[r2SCAN+rVV10] SnW₂Se₄Te₂ [No. 156]: calculated density = 8.144 g cm⁻³, avg. NN distance r_NN = 2.794 Å, lattice parameter a = 3.318 Å, c lattice constant = 22.61 Å, average Sn-site bond length (6 nearest neighbors) = 3.315 Å